DFT results

Formula; Theory; Remark; Result
atomic oxygen on the Al monolayer supported on Ir(111) at a strain of +0.8%; r2SCAN (VASP, free layers: 2, k points: 12, layers: 5, spin orbit: False); -; "O adsorption energy at 1/4 ML coverage -5.14 eV; differential O adsorption energy from 1/4 to 1/2 ML -5.03 eV; differential E_ad of O (θ from 1/2 to 1 ML) -5.33 eV; Φ(1/4 ML) − Φ(clean) 0.18 eV; perpendicular O–substrate stretch at θ = 1/4 ML 489 cm⁻¹"
O adsorbed on monolayer Ti on Ir/Pt(111) under +0.6% strain; PET-MAD (a learned potential); -; "O adsorption energy at 1/4 ML coverage -6.95 eV; differential O adsorption energy from 1/4 to 1/2 ML -6.70 eV; differential E_ad of O (θ from 1/2 to 1 ML) -6.01 eV; perpendicular O–substrate stretch at θ = 1/4 ML 513 cm⁻¹"
oxygen adsorbed on a single atomic layer of technetium over ruthenium on palladium (111); PET-MAD (a learned potential); -; "O adsorption energy at 1/4 ML coverage -4.46 eV; differential O adsorption energy from 1/4 to 1/2 ML -4.23 eV; differential E_ad of O (θ from 1/2 to 1 ML) -3.96 eV; perpendicular O–substrate stretch at θ = 1/4 ML 521 cm⁻¹"
oxygen adsorbed on a single atomic layer of aluminum over platinum on silver (111); PET-MAD (a learned potential); -; "O adsorption energy at 1/4 ML coverage -5.49 eV; differential O adsorption energy from 1/4 to 1/2 ML -6.14 eV; differential E_ad of O (θ from 1/2 to 1 ML) -6.87 eV; perpendicular O–substrate stretch at θ = 1/4 ML 441 cm⁻¹"
chemisorbed oxygen on Re(0001) with +6.5% lattice strain; PET-MAD (a learned potential); -; "O adsorption energy at 1/4 ML coverage -5.26 eV; differential O adsorption energy from 1/4 to 1/2 ML -4.95 eV; differential E_ad of O (θ from 1/2 to 1 ML) -4.10 eV; perpendicular O–substrate stretch at θ = 1/4 ML 504 cm⁻¹"
chemisorbed oxygen on Be(0001) with -4.5% lattice strain; the mean of r2SCAN and BEEF-vdW; the structure didn't stay intact; "O adsorption energy at 1/4 ML coverage -3.55 eV; differential O adsorption energy from 1/4 to 1/2 ML -2.80 eV; differential E_ad of O (θ from 1/2 to 1 ML) 0.36 eV; Φ(1/4 ML) − Φ(clean) 0.40 eV; perpendicular O–substrate stretch at θ = 1/4 ML 545 cm⁻¹; surface–subsurface layer swap energy with adsorbed O 0.00 eV atom⁻¹"
atomic oxygen on the Al monolayer supported on Mo(110) at a strain of -2.8%; the mean of r2SCAN and BEEF-vdW; -; "O adsorption energy at 1/4 ML coverage -4.43 eV; differential O adsorption energy from 1/4 to 1/2 ML -4.11 eV; differential E_ad of O (θ from 1/2 to 1 ML) -4.82 eV; Φ(1/4 ML) − Φ(clean) 0.26 eV; perpendicular O–substrate stretch at θ = 1/4 ML 479 cm⁻¹; surface–subsurface layer swap energy with adsorbed O 0.72 eV atom⁻¹"
atomic oxygen on the Rh monolayer supported on Ir(111) at a strain of +2%; PET-MAD (a learned potential); -; "O adsorption energy at 1/4 ML coverage -3.04 eV; differential O adsorption energy from 1/4 to 1/2 ML -2.51 eV; differential E_ad of O (θ from 1/2 to 1 ML) -1.59 eV; perpendicular O–substrate stretch at θ = 1/4 ML 469 cm⁻¹"